* KScO2 in R-3m, Fe on Sc's site: r2SCAN with HSE06 band edges number of unpaired spins in charge state +2 3, number of unpaired spins in charge state +1 4, number of unpaired spins in charge state 0 5, number of unpaired spins in charge state -1 4, number of unpaired spins in charge state -2 3
* Pb2(BO3)Br in P321, Be on B's site: r2SCAN with HSE06 band edges (remark: further charges may be stable) number of unpaired spins in charge state 0 1, number of unpaired spins in charge state -1 0.00
* Be2Si2AsP3 in C2, O dopant on a P site (O_P), 2b position, fractional coordinates 0, 0.23, 0.5: r2SCAN with HSE06 band edges number of unpaired spins in charge state +1 0.00, number of unpaired spins in charge state 0 1, number of unpaired spins in charge state -1 0.00
* LiInSe2 in Pna21, In vacancy: r2SCAN+rVV10 with HSE06 band edges (remark: further charges may be stable) number of unpaired spins in charge state +3 0.00, number of unpaired spins in charge state +2 1, number of unpaired spins in charge state +1 0.00, number of unpaired spins in charge state -1 0.00, number of unpaired spins in charge state -2 1, number of unpaired spins in charge state -3 0.00
* weberite-type calcium pyroantimonate, W dopant on a Sb site (W_Sb), 4b position, fractional coordinates 0, 0, 0.5: r2SCAN with HSE06 band edges (remark: further charges may be stable) number of unpaired spins in charge state +1 0.00, number of unpaired spins in charge state 0 1
* pyrochlore yttrium pyrogermanate, Sb dopant on a Ge site (Sb_Ge): r2SCAN with HSE06 band edges number of unpaired spins in charge state +1 0.00, number of unpaired spins in charge state 0 1, number of unpaired spins in charge state -1 0.00
* Sr2Zn2O2SeS in P3m1, N dopant on an O site (N_O), on the 1c lattice site with fractional coordinates 2/3, 1/3, 0.43: r2SCAN with HSE06 band edges number of unpaired spins in charge state +1 2, number of unpaired spins in charge state 0 1, number of unpaired spins in charge state -1 0.00
* forsterite (magnesium orthosilicate), Al dopant on a Si site (Al_Si): r2SCAN with HSE06 band edges (remark: further charges may be stable) number of unpaired spins in charge state 0 1, number of unpaired spins in charge state -1 0.00
* dibarium trisilicate in P2_1/c, Al dopant on a Si site (Al_Si), site multiplicity 4, Wyckoff letter e, coordinates 0.47 0.68 0.31: r2SCAN with HSE06 band edges number of unpaired spins in charge state 0 1, number of unpaired spins in charge state -1 0.00
* MgCd2Te3 in Cc, Te on Cd's site, site 4a at 0.0 0.42 0.0: r2SCAN+rVV10 with HSE06 band edges number of unpaired spins in charge state +2 0.00, number of unpaired spins in charge state +1 1, number of unpaired spins in charge state 0 0.00, number of unpaired spins in charge state -1 1, number of unpaired spins in charge state -2 0.00
* yttrium oxyfluoride in Pnma, interstitial Y (Y_i): r2SCAN with HSE06 band edges number of unpaired spins in charge state +3 0.00, number of unpaired spins in charge state +2 1, number of unpaired spins in charge state +1 2, number of unpaired spins in charge state 0 1, number of unpaired spins in charge state -1 0.00
* Li2TaNbO6 in R3, W dopant on a Nb site (W_Nb): r2SCAN with HSE06 band edges (remark: further charges may be stable) number of unpaired spins in charge state +1 0.00, number of unpaired spins in charge state 0 1